Calculated properties

r2SCAN+rVV10 run on 3C-Ag(110) grown on rhombohedral Al₂O₃(011̄2), fit 2 (remark: this method failed a lab check: work of separation) finished: ideal work of separation (W_sep) = 0.807 J/m^2